Computed values

| Compound | Space group | Theory | Remark | Result |
|---|---|---|---|---|
| intermetallic VWMo6 | P4/mmm, #123 | r2SCAN meta-GGA | metallic, and in good metals electrons carry most of the heat | electronic thermal conductivity from the Wiedemann–Franz law at 300 K 110 W m⁻¹ K⁻¹; B/G 2.16; compressional wave velocity 6.31 km s⁻¹; transverse elastic wave velocity v_t 3.38 km s⁻¹; mean acoustic wave velocity 3.77 km s⁻¹; θ_D 452 K; minimum phonon thermal conductivity 1.2 W m⁻¹ K⁻¹ |
| (NH4)(N3) | Pmna | r²SCAN+rVV10 | - | mean N Bader volume 14.8 Å3; mean H Bader volume 2.6 Å3 |
| C11H21NO4 | P2_1, #4 | r²SCAN+rVV10 | - | occupation n_2p per C atom 2.8; C 2p-band center vs. VBM (occupied states) -4.64 eV; occupation n_1s per H atom 0.7; H 1s-band center vs. VBM (occupied states) -4.66 eV; occupation n_2p per O atom 4.7; O 2p-band center vs. VBM (occupied states) -3.54 eV |
| YFe12B6 (yttrium iron boride) | R-3m, #166 | r2SCAN meta-GGA | - | occupation n_4d per Y atom 2.1; centre of gravity of the occupied Y 4d states with respect to the Fermi energy -2.88 eV; occupation n_3d per Fe atom 6.7; centre of gravity of the occupied Fe 3d states with respect to the Fermi energy -2.91 eV; occupation n_2p per B atom 2.8; centre of gravity of the occupied B 2p states with respect to the Fermi energy -4.23 eV |
| intermetallic Y5Ni2Zn | I4/mcm, #140 | r2SCAN meta-GGA | - | V_zz(Ni) -4.17 ×10²¹ V/m²; EFG asymmetry (Ni) 0.16; Ni quadrupolar coupling constant C_Q (absolute value) 16.4 MHz; highest ν_NQR(Ni) 8.21 MHz; V_zz(Zn) -0.28 ×10²¹ V/m²; EFG asymmetry (Zn) 0.00 |
| intermetallic VNiRuAl | F-43m, #216 | r2SCAN meta-GGA | - | volume-normalised absorption cross-section of a small spherical particle in water over 400–700 nm 8.6 μm²/μm³; volume-normalised absorption cross-section of a small spherical particle in water over 700–1350 nm 3.8 μm²/μm³ |
| intermetallic Ni15Zn4Sn | P4/mmm, #123 | r2SCAN meta-GGA | - | ΔE_f -0.10 eV per atom |
| MnCo2NiN (manganese cobalt nickel nitride) | P4/mmm, #123 | r2SCAN meta-GGA | - | CIELAB lightness L* 78; a* value -1; CIELAB yellow-blue coordinate b* 3; chroma in the CIE L*a*b* colour space 3 |
| CsCaInO3 (cesium calcium indium oxide) | Cmcm, #63 | r²SCAN shifted to the HSE06 gap | - | refractive index at 589 nm for light polarized along a 1.88; index of refraction along b at a wavelength of 589 nm 1.90; real part of the refractive index for E ∥ c at 589 nm 1.89 |
| C13H12N4O2 | P2_1/m, #11 | r²SCAN+rVV10 | - | occupation n_2p per N atom 3.4; N 2p-band center vs. VBM (occupied states) -5.02 eV |
| intermetallic Pd4Au5 | I4/mmm, #139 | r2SCAN meta-GGA | - | bulk modulus B_0 169 GPa |
| NaCl-type thulium monosulfide | - | r2SCAN meta-GGA | - | closest Tm–S contact distance 2.70 Å |